| Formula | Space group | Theory | Optical reflectivity R at 450 nm [%] | Optical reflectivity R at 550 nm [%] | Optical reflectivity R at 633 nm [%] | Optical reflectivity R at 650 nm [%] |
|---|---|---|---|---|---|---|
| InHf4C2Se | P-6m2 | DFT (r2SCAN) | 43 | 47 | 47 | 48 |